DFT (r2SCAN) run on Sc5MnIr6 [Immm] finished: bulk modulus K = 183 GPa